Simulation summary

## Ru2CuAl3 (space group Cmmm), at 2.5 GPa
PET-OMAD-S (machine-learned potential) results
volume per atom: 13 Å³ per atom

## Co2LiSn (space group Fm-3m, #225)
PET-OMat-S (machine-learned potential) results
volume per atom: 13 Å³ per atom